otherwise hydrogen-covered silicon (110) face, cell's unreacted Si-H bonds (9, held in place) around the step GeH3* → GeH* + H2(g) (at two bonded surface atoms (Ge-GeH3 and Ge-H)), computational cell 1.3 nm² in area | PBEsol Born charges (remark: not checked against measurements; rough, from few k-points) | total infrared stretching intensity before the reaction step, polarised perpendicular to the surface: 55 km/mol
SiI3N(CH3)2 on the silicon-terminated (021) surface of C49-phase TiSi2 (lattice parameters a < c < b) | detailed balance with unit sticking on rev-vdW-DF2 (remark: this method missed its lab check on binding energies; some starts fell apart, so it may be short-lived) | log10 of the rate constant for desorption in s⁻¹ at 200 °C: 9.6 | log10 of the rate constant for desorption in s⁻¹ at 300 °C: 11.1 | log10 of the rate constant for desorption in s⁻¹ at 400 °C: 12.1
reaction AlH(iPr-amd)* → Al(iPr-amd)* + H* on Co(0001), iPr-amd: N,N'-diisopropylacetamidinate | rev-vdW-DF2 (remark: this method puts whole depositions too far uphill) | reaction energy E_rxn, non-interacting separate adsorbates: -1.29 eV
isolated neutral Kr–Re atom pair, lowest state found, a positive value means Re is the positive end of the dipole | scalar-relativistic r²SCAN | dipole moment at R = 3.75 Å: -0.47 D
Y_Hf–V_O pair at the 180° domain wall lying in the (110) plane of the polar o-phase (Pca2₁) of Hf0.5Zr0.5O2, with the tetragonal pattern reversed and the polar layers in register, cations ordered in planes that alternate along c, charge +1, defect at (0, 0, 0) and (0.25, -0.25, -0.25) of the non-polar parent's cell, 3-fold O site, one defect per 74 Å² of wall, wall moving with oxygen crossing the cation plane | r²SCAN+rVV10 (remark: not checked against measurements; depends on the cell's width) | total barrier to moving the same area of domain wall with no defect present: 0.245 eV
TiO2(101) (anatase, clean surface), surface Ti atom (bonded to 5 O, and to O of the adsorbate; 0.5 Å below the adsorbate-free surface's top heavy atom) beside the adsorbed product of the step MoO2Cl* → MoO2* + Cl* (earlier: MoO2Cl2 dissociates at its bond to Cl), areal coverage of 0.86 per square nanometer | PBEsol ΔSCF on r²SCAN+rVV10 geometries (remark: its lab check passed, but had no case like this; the product may have lower forms; less sure for a transition metal in a compound) | XPS chemical shift of Ti 2p3/2 from the substrate component: -0.05 eV
wurtzite-type AlN with gadolinium substituted on 16.7% of the cation sites, (0001) film, +1% epitaxial strain, one Al40Gd8N48 SQS supercell | r²SCAN+rVV10 | effective coordination number of aluminum: 3.9 | average bond distance of Al to its bonded neighbors: 1.917 Å | effective coordination number of gadolinium: 4.1 | average bond distance of Gd to its bonded neighbors: 2.249 Å | effective coordination number of nitrogen: 3.6 | average bond distance of N to its bonded neighbors: 1.933 Å
amorphous InGaZnO4 of low density (5.53 g/cm³), Ga atom (bonded to 4 O at 1.83 to 1.85 Å), defect-free, quenched sample 4 | LAK on r²SCAN geometries (remark: such values missed their lab check; a learned potential made the glass) | C_Q(⁷¹Ga): 8.7 MHz
amorphous Ga2O3, O atom (neighbours Ga at 1.76 Å (which has 4 O), Ga at 1.84 Å (4 O), Ga at 2.31 Å (5 O); 2.77 Å from the defect) at an O vacancy (charge +2; the missing O was bonded to 3 Ga; nearest metals Ga at 2.1 Å, Ga at 2.4 Å, Ga at 3.0 Å, Ga at 3.2 Å and Ga at 3.5 Å), broadening width 1 eV, energies corrected to reproduce the experimental peak in ZnO | LAK with a full core hole on r²SCAN geometries (remark: such values missed their lab check; a learned potential made the glass; the structure isn't a minimum in HSE06; includes a lasting rearrangement of the glass) | oxygen K-edge XAS onset (0.25 Mb cross-section threshold): 532.08 eV | centre of gravity of the oxygen K-edge X-ray absorption spectrum over 528–548 eV: 538.92 eV | O K-edge NEXAFS peak position (1st of 3): 533.5 eV | position of the 2nd of 3 oxygen K-edge absorption peaks: 538.0 eV | O K-edge XANES peak position (peak 3 of 3): 539.7 eV
Nb,N-codoped polar orthorhombic Hf0.5Zr0.5O2 (Pca2₁) with Nb on 12.5% of cation sites and N on 6.25% of anion sites, zero pressure, one Hf14Zr14Nb4O60N4 SQS | r²SCAN+rVV10 | effective coordination number of oxygen: 3.4 | average bond distance of O to its bonded neighbors: 2.130 Å | effective coordination number of nitrogen: 3.6 | average bond distance of N to its bonded neighbors: 2.094 Å
tetragonal (P42/nmc) HfO2 with Sc on 12.5% of the cation sites and compensating vacancies on 3.12% of the O sites, stress-free, one quasi-random Hf28Sc4O62 cell | r2SCAN (remark: not checked against measurements; the tetragonal cell is distorted, and is tetragonal only on average) | calculated energy gap (counting any defect levels): 4.79 eV
single Bi atom on S-deficient freestanding monolayer 1H-MoS2, one S atom removed from the top surface | rev-vdW-DF2 on r²SCAN+rVV10 geometries (remark: the same calculation in r2SCAN+rVV10 missed its lab check) | binding energy at the global-minimum site with respect to the free atom, positive if bound: 3.12 eV | ΔETS for atom permeation, referenced to the gas-phase atom: 5.08 eV | energy relative to an adatom on the pristine sheet at its deepest site: -2.72 eV | energy of the penetration transition state referenced to the adatom on the pristine sheet: 5.48 eV
SiCl4 on AlN(0001) with 0.75 F per top Al atom, coverage 1.00 per nm², reacted: split into SiCl3 (on F) and Cl (on Al), 1 Si-Cl bond opened | HSE06-D3//r²SCAN+rVV10 (remark: not checked against measurements; the slab has an unscreened polarization field; other products may be lower) | ΔE_ads, reactive, from the gas phase (exothermic < 0): -1.86 eV
the reaction BHCl2* → BCl2* + H* on Mo(111) | rev-vdW-DF2 (remark: this method missed its lab check; further bonds break past the saddle) | Ea from the adsorbed reactant: 0.68 eV | ETS relative to the gas-phase reactant: -1.82 eV
the aqueous equilibrium [TiOF(OH)3]²⁻ + HF ⇌ [TiOF2(OH)2]²⁻ + H2O | LC-ωPBE-D3(BJ)/SMD//B3LYP-D4 with no outer waters (remark: not checked against measurements, and ωB97M-V/SMD's mean absolute error on binding constants is 8.1 log units) | log_10 K (25 °C): 12.7
reaction Sn(OH)3-OSn(OH)3 + HO2⁻ (aq, Sn-O cleavage, anion O-O bond kept, SnO2 cluster model), 3 additional explicit H₂O, etchant at 1 mol L⁻¹, path starting with binding of the new group at the metal center | LC-ωPBE-D3(BJ)/SMD//B3LYP-D4 (remark: this method missed its lab check; includes the metal's uptake of water; the metal may hold too few waters; forms with a further bridge, which can be much lower, were left out) | G(reactant complex) − G(separated reactants) at 25 °C: -101.6 kJ mol⁻¹ | Gibbs free energy change at 25 °C from the separated reactants to transition state 1 (Sn-O bond-forming step): -100.5 kJ mol⁻¹ | free energy of intermediate 1 (bond not yet cleaved, new ligand other than water bound to the metal) at 25 °C with respect to the separated reactants: -111.4 kJ mol⁻¹ | free energy at 25 °C of the second activated complex (2 hydrogen transfers) relative to the sum of the individual reactant free energies: -94.0 kJ mol⁻¹ | relative Gibbs energy ΔG of INT2 (bond uncleaved, incoming non-water group bound to the metal, 25 °C, separated reactants as zero): -113.9 kJ mol⁻¹ | Gibbs free energy of TS3 (Sn-O bond cleavage) relative to the separated reactants at 25 °C: -77.0 kJ mol⁻¹
Cr(CO)6 adsorbed on silanol-terminated α-cristobalite SiO2(101), 4.9 single (non-geminal) silanols per nm², coverage 0.61 × 10¹⁴ cm⁻², molecular state | HSE06-D3//r²SCAN+rVV10 (remark: the same calculation in r2SCAN+rVV10 missed its lab check) | adsorption energy, defined as E(adsorbate/surface) − E(surface) − E(free adsorbate): -0.59 eV
amorphous In-Zn-O with In:Zn = 1:2, Zn atom (bonded to 4 O; 3.05 Å from the defect) at interstitial H (charge -1; as H on metal; nearest metals Zn at 1.5 Å, In at 2.2 Å, Zn at 2.5 Å, In at 2.6 Å and Zn at 2.8 Å) | LAK on r²SCAN geometries (remark: such values missed their lab check; a learned potential made the glass; usually not the lowest form at this charge; includes a lasting rearrangement of the glass) | ⁶⁷Zn quadrupolar coupling constant C_Q: 11.5 MHz
rock-salt MgO supercell with 2 of its 16 Mg atoms replaced by Be, one quasi-random cell, (111) film clamped to the lattice of VN, space group P1, pseudocubic axes a ≤ b ≤ c | LDA (remark: not checked against measurements; includes local shifts around the defects) | average a-axis polar displacement of magnesium atoms: 0.006 Å | site-averaged Mg polar displacement δb: 0.022 Å | average c-axis polar displacement of magnesium atoms: 0.021 Å | ionic polarisation using formal charges: 16.1 μC cm⁻²
gold [Fm-3m, no. 225], freestanding (110) thin film (t = 0.73 nm), 5 monolayers | RPBE on rescaled r²SCAN geometries | density of states at the Fermi level: 0.300 states/(eV atom)
4H-silicon carbide [P63mc, no. 186], In_Si defect, h configuration on the Si sublattice, M(q = 0) = 1 μ_B, M(q = -1) = 0 μ_B | HSE06 | mass-weighted displacement ΔQ between charge states 0 and -1: 0.71 amu^½ Å | maximum atomic displacement between charge states 0 and -1: 0.06 Å
an isolated pair of neutral Mo and Re atoms, lowest electronic state found, spin-unrestricted | scalar-relativistic r²SCAN | difference between the numbers of majority- and minority-spin electrons at 0.35 Å: 1 | difference between the numbers of majority- and minority-spin electrons at 0.45 Å: 3 | difference between the numbers of majority- and minority-spin electrons at 0.5 Å: 3 | difference between the numbers of majority- and minority-spin electrons at 0.6 Å: 3 | difference between the numbers of majority- and minority-spin electrons at 0.7 Å: 3 | difference between the numbers of majority- and minority-spin electrons at 0.8 Å: 3
O monovacancy next to 2 Y substituted for 2 Hf near the interface of amorphous In2O3 capped with amorphous HfO2, distance from interface 1 into the amorphous HfO2: 0.0 Å | r2SCAN (remark: one site in one model; shallow levels aren't counted) | thermodynamically stable charge state for all Fermi levels in the gap of amorphous In2O3: 0.00 e
atomic F adsorbed on bare cubic TaN(100), distorted, surface concentration 0.65E14 cm-2 | RPBE (remark: the same calculation in r2SCAN+rVV10 missed its lab check; distant slab atoms move, so it may depend on the cell's size; the thin slab distorts; the surface is metastable, as it has a lower form) | adsorption energy, defined as E(adsorbate/surface) − E(surface) − E(free adsorbate): -5.51 eV | adsorption energy E_ads, with ½ E(F2) as the adsorbate reference: -4.53 eV